Simulation summary

crystal & symmetry & theory & remark & onset of direct absorption at 1 per μm [eV] & theoretical onset above band gap [eV] & onset of direct absorption at 10 per μm [eV] & direct absorption at 589 nm [per μm] & efficiency of an ideal solar cell 0.5 μm thick by direct absorption [%] \\
\hline
O$_{9}$S$_{2}$Ta$_{2}$ & P2$_{1}$/c & r2SCAN shifted to the HSE06 gap & - & 4.04 & 0.08 & 4.63 & 0.00 & 0.0 \\
C$_{7}$H$_{12}$AlBCl$_{6}$N$_{2}$ & P2$_{1}$ & r2SCAN+rVV10 shifted to the HSE06 gap & - & 3.90 & 0.01 & 3.90 & 0.00 & 0.1 \\
C14H10 & P21 & r2SCAN+rVV10 shifted to the HSE06 gap & - & 3.68 & 0.12 & 3.77 & 0.00 & 0.6 \\
AlF$_{8}$InMg$_{2}$ & C2/m & r2SCAN shifted to the HSE06 gap & - & 4.85 & 0.20 & 4.85 & 0.00 & 0.0 \\
O$_{13}$Te$_{2}$W$_{2}$Y$_{2}$ & P$\bar{1}$ & r2SCAN shifted to the HSE06 gap & - & 4.53 & 0.06 & 4.89 & 0.00 & 0.0 \\
K$_{3}$PS$_{4}$ & Pnma & r2SCAN+rVV10 shifted to the HSE06 gap & - & 4.28 & 0.20 & 4.51 & 0.00 & 0.0 \\
Cl$_{4}$CoCs$_{2}$ & Pnma & r2SCAN+U+rVV10 shifted to the HSE06 gap & - & 4.73 & 0.04 & 4.84 & 0.00 & 0.0 \\
Er$_{3}$K$_{4}$O$_{8}$Sc & R$\bar{3}$m & r2SCAN shifted to the HSE06 gap & 4f levels left out & 5.76 & 0.26 & 5.99 & 0.00 & 0.0 \\
Cl$_{5}$ORb$_{2}$U & I4mm & r2SCAN+U shifted to the HSE06 gap & - & 4.49 & 0.80 & 5.30 & 0.00 & 0.1 \\
LuYSi2O7 & C2 & r2SCAN shifted to the HSE06 gap & - & 7.19 & 0.63 & 7.77 & 0.00 & 0.0 \\
CsNaO$_{3}$Th & P2$_{1}$/m & r2SCAN shifted to the HSE06 gap & - & 4.93 & 0.63 & 5.37 & 0.00 & 0.0 \\
Dy$_{2}$MoO$_{6}$ & C2/c & r2SCAN shifted to the HSE06 gap & 4f levels left out & 3.96 & 0.61 & 4.32 & 0.00 & 0.3 \\
CuO$_{5}$SrTe & C2/c & r2SCAN shifted to the HSE06 gap & - & 3.26 & 0.10 & 3.38 & 0.00 & 2.4 \\
B$_{2}$O$_{6}$RbSb & Cc & r2SCAN shifted to the HSE06 gap & - & 5.49 & 0.62 & 6.12 & 0.00 & 0.0 \\
CsF$_{5}$Pb$_{2}$ & I4/mmm & r2SCAN shifted to the HSE06 gap + SOC & - & 4.27 & 0.00 & 4.67 & 0.00 & 0.0 \\
O$_{2}$Te & Pnma & r2SCAN+rVV10 shifted to the HSE06 gap & - & 4.56 & 0.31 & 4.81 & 0.00 & 0.0 \\
Cl$_{2}$O$_{16}$Rb$_{4}$U$_{5}$ & P2$_{1}$/c & r2SCAN shifted to the HSE06 gap & - & 4.00 & 0.54 & 4.32 & 0.00 & 0.1 \\
tetragonal F$_{4}$LiYb & - & r2SCAN shifted to the HSE06 gap & - & 6.73 & 0.03 & 8.52 & 0.00 & 0.0 \\
Bi$_{3}$F$_{6}$N & Pbcm & r2SCAN shifted to the HSE06 gap + SOC & - & 3.74 & 0.10 & 4.62 & 0.00 & 0.5 \\
C$_{12}$H$_{12}$Cu$_{3}$N$_{8}$ & P$\bar{1}$ & r2SCAN+rVV10 shifted to the HSE06 gap & - & 3.14 & 0.09 & 5.75 & 0.00 & 2.0 \\
DyNaSSe & R3m & r2SCAN shifted to the HSE06 gap & 4f levels left out & 3.74 & 0.93 & 3.84 & 0.00 & 0.3 \\
Na$_{2}$Se·5H$_{2}$O & Cmcm & r2SCAN+rVV10 shifted to the HSE06 gap & - & 4.39 & 0.06 & 5.06 & 0.00 & 0.0 \\
C$_{4}$H$_{6}$Cl$_{2}$CuN$_{2}$O$_{2}$ & Pc & r2SCAN+rVV10 shifted to the HSE06 gap & - & 3.62 & 0.24 & 3.93 & 0.00 & 0.8 \\
C$_{10}$H$_{8}$N$_{2}$S$_{2}$ & P2$_{1}$/c & r2SCAN+rVV10 shifted to the HSE06 gap & - & 3.84 & 0.24 & 3.86 & 0.00 & 0.2 \\